Simulation summary

| crystal | symmetry | functional | result |
|---|---|---|---|
| C13H14N2O4 | No. 4 | r2SCAN+rVV10 | mean net atomic charge of C from Bader analysis 0.44 e; mean net atomic charge of H from Bader analysis 0.13 e; mean net atomic charge of O from Bader analysis -1.23 e; mean net atomic charge of N from Bader analysis -1.30 e |
| Pu3PbTl4O12 | No. 229 | r2SCAN+U | mean net atomic charge of Tl from Bader analysis 0.78 e; mean net atomic charge of Pb from Bader analysis 1.53 e; mean net atomic charge of Pu from Bader analysis 2.69 e; mean net atomic charge of O from Bader analysis -1.06 e |
| U3Ni4P4 | Immm | r2SCAN | mean net atomic charge of U from Bader analysis 1.57 e; mean net atomic charge of Ni from Bader analysis -0.24 e; mean net atomic charge of P from Bader analysis -0.94 e |
| Nb2Si2O12S | No. 9 | r2SCAN | mean net atomic charge of Nb from Bader analysis 3.00 e; mean net atomic charge of Si from Bader analysis 3.34 e; mean net atomic charge of S from Bader analysis 4.17 e; mean net atomic charge of O from Bader analysis -1.40 e |
| SrRb2F4 | No. 61 | r2SCAN | mean net atomic charge of Rb from Bader analysis 0.90 e; mean net atomic charge of Sr from Bader analysis 1.69 e; mean net atomic charge of F from Bader analysis -0.87 e |
| SnRuLa3 | No. 6 | r2SCAN | mean net atomic charge of La from Bader analysis 1.13 e; mean net atomic charge of Ru from Bader analysis -1.53 e; mean net atomic charge of Sn from Bader analysis -1.87 e |
| alpha-W2ErKO8 | - | r2SCAN | mean net atomic charge of K from Bader analysis 0.88 e; mean net atomic charge of Er from Bader analysis 2.29 e; mean net atomic charge of W from Bader analysis 3.08 e; mean net atomic charge of O from Bader analysis -1.17 e |
| SnGa3Pd4Ba2 | No. 115 | r2SCAN | mean net atomic charge of Ba from Bader analysis 1.27 e; mean net atomic charge of Pd from Bader analysis -0.82 e; mean net atomic charge of Ga from Bader analysis 0.19 e; mean net atomic charge of Sn from Bader analysis 0.19 e |
| SnNiMg | No. 129 | r2SCAN | mean net atomic charge of Mg from Bader analysis 1.56 e; mean net atomic charge of Ni from Bader analysis -0.79 e; mean net atomic charge of Sn from Bader analysis -0.78 e |
| SnMgBi2O6 | No. 14 | r2SCAN | mean net atomic charge of Bi from Bader analysis 1.93 e; mean net atomic charge of Mg from Bader analysis 1.77 e; mean net atomic charge of Sn from Bader analysis 2.53 e; mean net atomic charge of O from Bader analysis -1.36 e |
| Cu3O5B | No. 14 | r2SCAN | mean net atomic charge of Cu from Bader analysis 1.27 e; mean net atomic charge of B from Bader analysis 2.41 e; mean net atomic charge of O from Bader analysis -1.24 e |
| Cr2SrP2 | No. 139 | r2SCAN | mean net atomic charge of Sr from Bader analysis 1.45 e; mean net atomic charge of Cr from Bader analysis 0.79 e; mean net atomic charge of P from Bader analysis -1.52 e |
| PuAcNa2Te4 | No. 10 | r2SCAN+rVV10 | mean net atomic charge of Na from Bader analysis 0.86 e; mean net atomic charge of Ac from Bader analysis 1.90 e; mean net atomic charge of Pu from Bader analysis 1.63 e; mean net atomic charge of Te from Bader analysis -1.31 e |
| C4H10N8NiS2 | C2/c | r2SCAN+rVV10 | mean net atomic charge of Ni from Bader analysis 1.00 e; mean net atomic charge of C from Bader analysis 1.37 e; mean net atomic charge of N from Bader analysis -1.29 e; mean net atomic charge of H from Bader analysis 0.45 e; mean net atomic charge of S from Bader analysis -0.31 e |
| Y2CaTe3 | No. 164 | r2SCAN+rVV10 | mean net atomic charge of Ca from Bader analysis 1.44 e; mean net atomic charge of Y from Bader analysis 1.64 e; mean net atomic charge of Te from Bader analysis -1.57 e |
| W2AlKO8 | No. 164 | r2SCAN | mean net atomic charge of K from Bader analysis 0.89 e; mean net atomic charge of Al from Bader analysis 2.62 e; mean net atomic charge of W from Bader analysis 2.99 e; mean net atomic charge of O from Bader analysis -1.19 e |